DFT results

HSE06 run on BaN2H6S2 (#2) finished: calculated least direct gap = 3.13 eV, calculated band gap with spin-orbit coupling = 2.86 eV
r²SCAN+rVV10 run on SnCs2Sb (#26) finished: calculated least direct gap = 0.26 eV, calculated band gap with spin-orbit coupling = 0.11 eV
HSE06 run on Zn2MgBaBr8 (#147) finished: calculated least direct gap = 4.88 eV, calculated band gap with spin-orbit coupling = 4.70 eV, calculated least direct gap with spin-orbit coupling = 4.70 eV
GW (G0W0@r²SCAN) run on Al3O3N (#62) finished: calculated least direct gap = 7.18 eV, quasiparticle weight at valence top = 0.81, quasiparticle weight at conduction bottom = 0.85
r²SCAN+rVV10 run on TiK2Te2S (#15) finished: calculated least direct gap = 0.85 eV, calculated band gap with spin-orbit coupling = 0.76 eV
HSE06 run on C12H12CoN10O10S2 (P-1) finished: calculated least direct gap = 4.27 eV
HSE06 run on Ba3Si3ON5Cl (#9) finished: calculated least direct gap = 2.78 eV, calculated band gap with spin-orbit coupling = 2.78 eV
HSE06 run on TiAl2Cl8 (#14) finished: calculated least direct gap = 3.17 eV
HSE06 run on NiTiTeO6 (P-31c) finished: calculated least direct gap = 4.17 eV, calculated band gap with spin-orbit coupling = 3.87 eV
r2SCAN run on type-I clathrate Sn (#223) finished: calculated least direct gap = 1.03 eV, calculated band gap with spin-orbit coupling = 1.00 eV; vs experimental value: Sn (α (gray tin), Fd-3m): band gap = 0.0 eV (zero-gap); Sn (α): band gap = 0.0 eV (300 K, direct)
HSE06 run on Co2OF3 (Cmcm) finished: calculated least direct gap = 2.49 eV
HSE06 run on Au6KRb3S5 (#157) finished: calculated least direct gap = 2.97 eV, calculated band gap with spin-orbit coupling = 2.84 eV, calculated least direct gap with spin-orbit coupling = 2.88 eV
HSE06 run on K4PH (#15) finished: calculated least direct gap = 1.29 eV, calculated band gap with spin-orbit coupling = 1.19 eV
HSE06 run on ULuF6 (#225) finished: calculated least direct gap = 2.20 eV
HSE06 run on Ag2CeFr2Te4 (#12) finished: calculated least direct gap = 1.06 eV, calculated band gap with spin-orbit coupling = 0.63 eV, calculated least direct gap with spin-orbit coupling = 0.90 eV
HSE06 run on Rb2S5 (#19) finished: calculated least direct gap = 2.80 eV, calculated band gap with spin-orbit coupling = 2.73 eV
r²SCAN+rVV10 run on C12H16Te2 (#4) finished: calculated least direct gap = 3.07 eV, calculated band gap with spin-orbit coupling = 3.06 eV
HSE06 run on Tl2RbBrF2 (#11) finished: calculated least direct gap = 4.13 eV, calculated band gap with spin-orbit coupling = 3.61 eV, calculated least direct gap with spin-orbit coupling = 3.87 eV
HSE06 run on Na3K2CsBr6 (#12) finished: calculated least direct gap = 5.35 eV, calculated band gap with spin-orbit coupling = 5.20 eV, calculated least direct gap with spin-orbit coupling = 5.20 eV
HSE06 run on C12H7FO3 (#2) finished: calculated least direct gap = 3.69 eV, calculated band gap with spin-orbit coupling = 3.44 eV
HSE06 run on Cd3Na4Se5 (#62) finished: calculated least direct gap = 2.02 eV, calculated band gap with spin-orbit coupling = 1.91 eV, calculated least direct gap with spin-orbit coupling = 1.91 eV
HSE06 run on C19H15N3 (#2) finished: calculated least direct gap = 3.79 eV, calculated band gap with spin-orbit coupling = 3.75 eV
r²SCAN+rVV10 run on YAgS2 (R-3m) finished: calculated least direct gap = 2.99 eV
HSE06 run on BaOsP2O8 (#12) finished: calculated least direct gap = 2.18 eV